According to DFT (r2SCAN), the (110) surface of Cd2Ru2O7 in Fd-3m has a surface formation energy of 1.3 J/m^2.

According to DFT (r2SCAN), the (310) surface of Ba3SrMg2Ir2O12 in Pn-3m (remark: may be polar) has a surface formation energy of 1.4 J/m^2.

At the DFT (r2SCAN) level, O₆OsPb₂Sc (031) in Ima2 shows a surface formation energy of 0.7 J/m^2.

According to DFT (r2SCAN), Mn₂Te₃ (21̄1̄1) in P3̄1c has a surface formation energy of 0.4 J/m^2.

According to DFT (r2SCAN), Co₄Mn₄Ni (202̄3) in P3̄m1 has a surface formation energy of 1.9 J/m^2.

According to DFT (r2SCAN), Be₄FeNb (211) in F4̄3m has a surface formation energy of 2.6 J/m^2.

According to DFT (r2SCAN), N₃TaTi (101̄4) in R3c has a surface formation energy of 1.7 J/m^2.

At the r2SCAN+rVV10 level, FeLiSe₂ (112̄2) in P3m1 (remark: perhaps lowered by a distortion) shows a surface formation energy of 0.4 J/m^2.